Computed values

| compound | case | method | remark | result |
|---|---|---|---|---|
| α-cristobalite SiO$_{2}$(101) with a single-silanol density of 4.9 nm⁻² | reaction O-Ge(OEt)3* + NH3 → O-Ge(NH2)(OEt)2* + EtOH (co-reactant's ligand exchange; following O-H* + Ge(OEt)4 → O-Ge(OEt)3* + EtOH; the grafted Ge is bonded to one O of the surface), 1.63 nm² supercell | r2SCAN+rVV10 | - | change in the cell's outward dipole (after the step, with any gaseous product gone, from the surface before the step) -0.08 e Å |
| bare Si(111) 2×2 surface with Si adatoms | reaction GeCl4(g) → GeCl3* + Cl* (dissociative adsorption; GeCl3 goes to the Si rest atom and Cl to the Si adatom) at an adatom and the nearest rest atom (bare Si and bare Si), 1.54 nm² supercell | r2SCAN+rVV10 | - | change in the cell's outward dipole (after the step, with any gaseous product gone, from the surface before the step) -0.37 e Å |
| H-terminated Si$_{0.5}$Ge$_{0.5}$(100)-(2×1) with one H per dimer atom | etch step (*Ge)(*Si)(*SiH)GeH + Cl2(g) → (*Ge)(*SiH)GeHCl + *SiCl (Cl2 breaking the Ge-Si back bond), initial d(Ge–H) = 1.54 Å, d(Ge–Si) = 2.40 and 2.46 Å, d(Ge–Ge) = 2.44 Å at the reacting Ge, cleaved bond 2.40 Å, cell area 1.22 nm² | r2SCAN+rVV10 | one random arrangement of the alloy | change in the cell's outward dipole (after the step, with any gaseous product gone, from the surface before the step) -0.30 e Å |
| I-terminated Ge(100)-(2×1) (one I per dimer atom) | etch step (*Ge)2(*GeI)GeI + HI(g) → (*Ge)(*GeI)GeI2 + *GeH (HI breaking the Ge-Ge back bond), 1.28 nm² surface cell | r2SCAN+rVV10 | - | change in the cell's outward dipole (at the transition state, from the surface before the step) 0.00 e Å; Hirshfeld charge of the reacting I atom (at the transition state) 0.11 e; Hirshfeld charge of the reacting H atom (at the transition state) -0.03 e; change in the cell's outward dipole (with the products adsorbed, from the surface before the step) 0.00 e Å |